DFT results

Compound  System  Method  Remark  Result
single argon atom on a perfect, unsupported monolayer of hexagonal BN  -  HSE06-D3(BJ) on r2SCAN+rVV10 geometries  r2SCAN+rVV10 missed its lab check on the few such cases measured  physisorption energy E_phys (negative if exothermic) -0.093 eV
AlMe3 adsorbed on α-cristobalite SiO2(101) with 4.9 single silanols per nm²  non-dissociative adsorption, θ = 0.61 nm⁻²  HSE06-D3//r2SCAN+rVV10  the same calculation in r2SCAN+rVV10 missed its lab check  Ead with ½ E(Al2Me6) as the gas-phase reference -0.63 eV
one Kr atom on free-standing monolayer h-BN with a six-atom hole (one ring) whose 6 rim atoms each carry one H  -  rev-vdW-DF2 on r2SCAN+rVV10 geometries  r2SCAN+rVV10 missed its lab check on the few such cases measured  physisorption energy E_phys (negative if exothermic) -0.121 eV
clean AlAs(110) slab  reaction InCl(g) → InCl* (adsorption of a growth species), calculated in a cell of 1.36 square nanometers  rev-vdW-DF2//r2SCAN+rVV10  not checked against measurements  adsorption energy (negative if bound) -1.74 eV
GaN(0001) surface with hydrogen adatoms  reaction GaH(g) → GaH* (adsorption of a growth species), H-covered to 0.75 monolayer, 1.05 nm² periodic surface cell  r2SCAN+rVV10  not checked against measurements  adsorbate binding energy Eb (negative if bound) -2.51 eV
one H2 molecule on free-standing graphene with a six-atom hole (one ring)  -  HSE06-D3(BJ) on r2SCAN+rVV10 geometries  r2SCAN+rVV10 missed its lab check on the few such cases measured; the molecule can also react with the sheet  physisorption energy E_phys (negative if exothermic) -0.056 eV
clean mixed-dimer GaP(001)-(2×4) surface  reaction GaCH3(g) → GaCH3* (adsorption of a growth species), cell cross-section 2.36 nm² parallel to the surface  HSE06-D3(BJ)//r2SCAN+rVV10  not checked against measurements; a bond of the slab itself opens  adsorbate binding energy Eb (negative if bound) -2.06 eV
AlMe3 adsorbed on hydroxylated rutile SnO2(110), with 4.7 terminal OH and 4.7 bridging OH per nm²  coverage 0.78 per nm², intact  rev-vdW-DF2//r2SCAN+rVV10  not checked against measurements; depends on the slab's thickness; at best metastable, as a reacted form is lower in r2SCAN+rVV10  Ead with ½ E(Al2Me6) as the gas-phase reference -0.61 eV
2×1-reconstructed clean Ge(001)  reaction Sb2(g) → Sb2* (adsorption of a growth species), cell cross-section 2.56 nm² parallel to the surface  HSE06-D3(BJ)//r2SCAN+rVV10  not checked against measurements  adsorbate binding energy Eb (negative if bound) -3.86 eV
one H2S molecule on free-standing monolayer h-BN with a triangular nine-atom hole (six B and three N) whose 9 rim atoms each carry one H  -  HSE06-D3(BJ) on r2SCAN+rVV10 geometries  r2SCAN+rVV10 missed its lab check on the few such cases measured  physisorption energy E_phys (negative if exothermic) -0.360 eV
AlMe2Cl adsorbed on bare α-Al2O3(1-102)  non-dissociative adsorption, θ = 0.82 nm⁻²  r2SCAN+rVV10  not checked against measurements  adsorption energy relative to half a free dimethylaluminum chloride molecule, [AlMe2Cl]2 -2.36 eV
AlCl₃ on a fluorinated rutile TiO₂(110) slab with 5.2 terminal and 5.2 bridging F per square nanometre  non-dissociative adsorption, θ = 0.87 nm⁻²  HSE06-D3//r2SCAN+rVV10  not checked against measurements; the gap nearly closes, so it's sensitive to the cell and method; depends on the slab's thickness; the surface is metastable, as it has a lower form  adsorption energy referenced to half a gas-phase Al₂Cl₆ molecule -0.53 eV
AlCl₃ on the Si(100)-(2×1):H surface, one H on every dimer atom  non-dissociative adsorption, θ = 0.85 nm⁻²  ωB97M-V//r2SCAN+rVV10  not checked against measurements  adsorption energy referenced to half a gas-phase Al₂Cl₆ molecule -0.12 eV
AlCl3 adsorbed on InP(100)-(2×2), ending in P dimers with one H each  coverage 0.72 per nm², intact  rev-vdW-DF2//r2SCAN+rVV10  not checked against measurements  adsorption energy referenced to half a gas-phase Al₂Cl₆ molecule -1.01 eV
one H2O molecule on free-standing monolayer 1H-MoS2 with two S vacancies, one in each face and as close as they can be  -  HSE06-D3(BJ) on r2SCAN+rVV10 geometries  r2SCAN+rVV10 missed its lab check on the few such cases measured; the molecule can also react with the sheet  physisorption energy E_phys (negative if exothermic) -0.210 eV
atomic H on the ferromagnetic Co(0001) surface  2.1 × 10¹⁴ H atoms/cm², lowest-energy position  rev-vdW-DF2  this method missed its lab check on pure metals  adsorption energy per H atom with respect to H₂ gas (negative when exothermic) -0.56 eV
atomic N on the stepped Ir(211) surface  1.4 × 10¹⁴ N atoms/cm², lowest-energy position  RPBE on rescaled rev-vdW-DF2 geometries  the same calculation in rev-vdW-DF2 missed its lab check on pure metals  E_ads(N) vs. NH₃(g) − 3/2 H₂(g) (exothermic if < 0) 0.48 eV
AlMe2Cl adsorbed on bare monoclinic HfO2(001)  non-dissociative adsorption, θ = 0.95 nm⁻²  rev-vdW-DF2//r2SCAN+rVV10  not checked against measurements; the surface is metastable, as it has a lower form; a bond of the surface opens  adsorption energy relative to half a free dimethylaluminum chloride molecule, [AlMe2Cl]2 -2.26 eV
clean Si(001)-(2×1) with its surface layer replaced by As  reaction As4(g) → As4* (adsorption of a growth species), cell cross-section 2.36 nm² parallel to the surface  HSE06-D3(BJ)//r2SCAN+rVV10  not checked against measurements  adsorbate binding energy Eb (negative if bound) -0.91 eV
AlMe2Cl adsorbed on a free monolayer of MoSe2  coverage 0.66 per nm², intact  r2SCAN+rVV10  not checked against measurements  adsorption energy relative to half a free dimethylaluminum chloride molecule, [AlMe2Cl]2 0.14 eV
AlMe3 adsorbed on hydroxylated bixbyite In2O3(111), with 3.4 bridging OH per nm²  non-dissociative adsorption, θ = 0.56 nm⁻²  r2SCAN+rVV10  not checked against measurements; at best metastable, as a reacted form is lower in r2SCAN+rVV10  Ead with ½ E(Al2Me6) as the gas-phase reference -1.63 eV
atomic P on the Al-terminated θ-CuAl2(001) surface  1.4 P atoms/nm², most stable site  BEEF-vdW on rescaled rev-vdW-DF2 geometries  the same calculation in rev-vdW-DF2 missed its lab check on pure metals  E_ads(P) vs. PH₃(g) − 3/2 H₂(g) (exothermic if < 0) -1.41 eV
atomic B on the Al-terminated RuAl(100) surface  1.4 B atoms/nm², most stable site  r2SCAN+rVV10 on rescaled rev-vdW-DF2 geometries  the same calculation in rev-vdW-DF2 missed its lab check on pure metals  E_ads(B) vs. BH₃(g) − 3/2 H₂(g) (exothermic if < 0) 0.76 eV
H-covered AlN(0001)-2×2 with N adatoms  reaction InCH3(g) → InCH3* (adsorption of a growth species), 1.00 nm² cell  r2SCAN+rVV10  not checked against measurements; a bond of the slab itself opens  adsorbate binding energy Eb (negative if bound) -1.52 eV